Simulation summary

We ran r2SCAN+U on Li2CoMnO4 (P4122) and found that its ΔH_f is -1.89 eV atom⁻¹.

When Mn3Pd2F10 (P21/c) is calculated with r2SCAN+U, the ΔH_f is -2.34 eV atom⁻¹.

We ran DFT-r2SCAN on LiNdSn2 (Cmcm) and found that its ΔH_f is -0.64 eV atom⁻¹.

When ThGe2 (Cmmm) is calculated with DFT-r2SCAN, the ΔH_f is -0.67 eV atom⁻¹.